DFT results

Q: What does HISS give for the complex formed by an interstitial hydrogen atom and aluminum-site magnesium in corundum (Al2O3) (net spin 2 μB at charge +2 and 1 μB at charge +1) (remark: it has rearranged away from the named sites; one charge is never the lowest (negative U); this method missed its lab check)?
A: The (2+/+) level relative to the valence band maximum is 1.01 eV and the (2+/+) level's depth below the conduction band minimum is 8.44 eV.

Q: What does r²SCAN+rVV10 give for SiH3(NiPr2) adsorbed on Si(110), with one H on each top Si atom (coverage 0.80 per nm², intact) (remark: not checked against measurements)?
A: The adsorbate binding energy E_b (more negative = stronger binding) is -0.44 eV.